First-principles data

TaMnPt$_6$ [No. 123] | DFT (PBEsol) (remark: doubtful) | magnetocrystalline anisotropy (positive for an easy axis): 0.083 meV/atom | magnetocrystalline anisotropy per volume (positive for an easy axis): 0.886 MJ/m³
MnFe$_5$In$_4$ [No. 123] | DFT (PBEsol) (remark: doubtful) | magnetocrystalline anisotropy (positive for an easy axis): -0.084 meV/atom
TaMnPd$_6$ [No. 123] | rVV10 (remark: doubtful) | magnetocrystalline anisotropy (positive for an easy axis): 0.033 meV/atom | magnetocrystalline anisotropy per volume (positive for an easy axis): 0.337 MJ/m³
Fe$_4$Rh [No. 87] | DFT (PBEsol) (remark: doubtful) | magnetocrystalline anisotropy (positive for an easy axis): 0.056 meV/atom
IrCo3Ag3Cu [P-4m2] | DFT (PBEsol) (remark: doubtful) | magnetocrystalline anisotropy (positive for an easy axis): 0.073 meV/atom
FeCu [No. 123] | DFT (PBEsol) (remark: doubtful) | magnetocrystalline anisotropy (positive for an easy axis): 0.195 meV/atom | magnetocrystalline anisotropy per volume (positive for an easy axis): 2.766 MJ/m³
FePt$_3$ [No. 139] | DFT (PBEsol) (remark: doubtful) | magnetocrystalline anisotropy (positive for an easy axis): -0.139 meV/atom | magnetocrystalline anisotropy per volume (positive for an easy axis): -1.555 MJ/m³ [lab value: FePt3 (chemically disordered, Fm-3m): magnetic anisotropy constant = 0.006 MJ/m³ (film, uniaxial Ku, disordered by ion irradiation)]
1T-VTe$_2$, under biaxial strain of -1.5% in the (0001) plane | rev-vdW-DF2 (remark: doubtful) | magnetocrystalline anisotropy (positive for an easy axis): -0.188 meV/atom
Mn$_2$FePtNi$_2$ [No. 99] | DFT (PBEsol) (remark: doubtful) | magnetocrystalline anisotropy (positive for an easy axis): 0.414 meV/atom | magnetocrystalline anisotropy per volume (positive for an easy axis): 5.373 MJ/m³
ScFeC$_2$ [No. 38] | DFT-LDA (remark: doubtful: differences from other cells or methods may come from unequal k-meshes, smearings or other settings) | magnetocrystalline anisotropy (positive for an easy axis): -0.004 meV/atom | magnetocrystalline anisotropy per volume (positive for an easy axis): -0.071 MJ/m³
TiFe$_4$Ir [No. 216], uniaxial strain ∥ [001]: +2.4% | DFT (PBEsol) (remark: doubtful) | magnetocrystalline anisotropy (positive for an easy axis): -0.047 meV/atom | magnetocrystalline anisotropy per volume (positive for an easy axis): -0.630 MJ/m³
Hf$_2$FeIr [No. 123] | DFT (PBEsol) (remark: doubtful) | magnetocrystalline anisotropy (positive for an easy axis): -0.019 meV/atom